DFT results

With DFT (PBEsol), we obtain for Ga3AlN4 (Pm) an electron band mass of 0.21 mₑ.
Calculations on Hf₂Zr₂SnS₁₀ (P3̄m1) ((0001)-plane biaxial strain: -0.75%) with PET-OMAD-S+D3(BJ) (machine-learned potential) yield an atomic volume of 20.3 Å³ per atom.
Calculations on Hf₄CN₃ (R3̄m) with DFT (PBE) yield a density of states within about 0.2 eV of the Fermi energy of 0.271 states/eV per atom.
Calculations on B2 NiTi (Pm-3m) with DFT (PBEsol) yield a density of states within about 0.2 eV of the Fermi energy of 1.350 states/eV per atom and an average band velocity magnitude at E_F of 3.491 10⁵ m/s.
With PBE+D3, we obtain for MgZnSn₂O₆ (R3) ((0001)-plane biaxial strain: +1.2%) an electron band mass of 0.21 mₑ.
With DFT (PBE), we obtain for ScYN₂ (P2/m) (remark: doubtful: it includes the strain energy of another functional's geometry) an E_form of -1.76 eV per atom.
Calculations on MnNi₄Co₅ (P3m1) (+3% strain along [11̄00], no Poisson relaxation) with DFT (PBEsol) yield a magnetic moment of 0.94 Bohr magnetons per atom.
With PET-OMat-S (machine-learned potential), we obtain for AlB2-type TaB₂ (P6/mmm) (remark: without LO-TO splitting) a highest optical phonon frequency at Γ of 775 cm^-1.